First-principles data

[ωB97M-V with measured sublimation enthalpies] reaction Ir(C2H4)2Cp(g) + 20 N2O(g) → Ir(s) + 9 CO2(g) + 9/2 H2(g) + 20 N2(g) + 2 H2O(g) (remark: this method missed its lab check): reaction enthalpy at 298 K = -61.62 eV
[ωB97M-V/SMD//B3LYP-D4] the aqueous cleavage of the Si-N bond of Si(OH)3-NH2 (a cluster model of silicon nitride) by HF, 3 further explicit waters, etchant at 1 mol/L, associative path (remark: this method missed its lab check; the change with temperature is unreliable; ωB97M-V's Si-N barriers are far below those from measured etch rates): Gibbs energy barrier at 80 °C (largest rise from the reactants or any minimum reached first) = 19.0 kJ/mol, log10 of the Eyring rate per bond in s⁻¹ (80 °C, 1 mol/L of etchant) = 10.1
[B2GP-PLYP-D3(BJ)//ωB97X-D3(BJ)] gas-phase dissociation TaF5(thf) → TaF5 + THF, thf: tetrahydrofuran (remark: not checked against measurements): bond dissociation energy at 0 K = 1.40 eV
[DFT-r2SCAN] cobalt disilicide (space group Fm-3m), Pt at an interstitial site (Pt_i) (remark: not checked against measurements): formation energy relative to that of Pt's most stable site (extreme Co-rich limit, where a native defect costs no energy) = 1.44 eV, formation energy relative to that of Pt's most stable site (extreme Si-rich limit, where a native defect costs no energy) = 2.38 eV, formation energy relative to that of Pt's most stable site (chemical potentials midway between their two extremes) = 1.91 eV
[rev-vdW-DF2] bare (110)-oriented tantalum surface, ordered monolayer of the phosphonic acid C10H6F17O3P (R-PO(OH)2 → RPO3H* + ½ H2, R = 1H,1H,2H,2H-perfluorodecyl), 2-molecule cell, 3.72 molecules/nm²: number of gauche bonds in the tails = 1 per cell, mean number of bonds to the surface = 2.5 per molecule, mean bond length from the molecule's O to the surface's Ta = 2.24 Å
[rev-vdW-DF2//r2SCAN+rVV10] a-Si3N4 with 4.3 NH2/nm² and 4.3 NH/nm², reaction WCl5 → WCl5* (in which the surface's Si-N bond parts), cell footprint 1.16 nm² (remark: r2SCAN+rVV10 missed its lab check on barriers; its edge-sharing tetrahedra may be unusually reactive; one patch of a glass that a learned potential made; the slab has a lower form): transition-state energy (relative to the separated reactants) = -0.96 eV
[PBEsol on r2SCAN+rVV10 geometries] B in place of Al paired with Sc in place of Al at the 180° domain wall on (10-10) in wurtzite AlN, the zigzag inversion boundary IDB*, charge 0, defect at (0.333, 0.667, 0) and (-0.333, 0.333, -0.5) of the non-polar parent's cell, one defect per 93 Å² of wall (remark: not checked against measurements): binding energy to the wall (positive if they attract) = 0.124 eV, size of its energy difference between the two domains = 0.077 eV
[DFT-r2SCAN] near-interface Si dangling bond with three O back-bonds at SiO2/Si(110), 4.3 Å into the amorphous SiO2 from interface 2, total charge 0, reaction: Si• + HF → Si-F + H (remark: one path at one site in one model; the released atom ends up bonded, not free; may include a change elsewhere in the stack; the reactants have a lower arrangement; not checked against measurements): forward barrier = 0.26 eV
[r2SCAN on r2SCAN+rVV10 geometries] (101)-oriented α-cristobalite SiO2 with a single-silanol surface concentration of 4.9 × 10¹⁴ cm⁻², N atom (in C4H12N2Si; bonded to 2 C and Si; N-C 1.38 to 1.46 Å, N-Si 1.74 Å) of the adsorbed product of the step O-SiH(NMe2)2* + H → O-SiH(NMe2)(NMeCH2)* + H2 (earlier: SiH(NMe2)3 binds at O-H and loses NMe2 as HNMe2), surface concentration Γ = 0.61 nm⁻² (remark: the product may have lower forms): Bader charge of N (ground state) = -1.57 e, Bader charge of N (with the core hole, counting its charge) = -1.34 e, local spin moment of N (ground state) = 0.15 μB, local spin moment of N (with the core hole) = 0.07 μB, adsorbate's gain of Bader electrons with the core hole (which overstates the charge transfer) = 0.11
[r2SCAN with semicore states] amorphous In-Ga-Zn oxide (In:Ga:Zn = 2:1:1), O atom (bonded to 2 Ga and 2 Zn at 1.88 to 2.23 Å), defect-free, quenched sample 1 (remark: such values missed their lab check; a learned potential made the glass): quadrupole coupling C_Q of ¹⁷O = 1.77 MHz
[HISS] interstitial O in amorphous In-Zn-O with an In/Zn atomic ratio of 1/2, mean over sites, EF = E_CBM, vs. ½O2 (remark: a learned potential made the glass; not checked against measurements, and a related check on crystals missed): formation energy (charge 0) = 0.63 eV, formation energy (charge -2) = -1.50 eV
[DFT-HSE06] HfO2 (polar orthorhombic, No. 29) doped with Gd and Ta on 6.25% and 6.25% of the cation sites respectively, zero stress, single Hf28Gd2Ta2O64 SQS, single domain, axis 1 ∥ long axis, axis 3 ∥ P (fluorite reference) (remark: not checked against measurements): piezoelectric constant e33 = -1.36 C/m², piezoelectric constant e31 = -2.01 C/m², piezoelectric constant e32 = -1.45 C/m², piezoelectric constant e15 = -0.31 C/m², piezoelectric constant e24 = 0.58 C/m²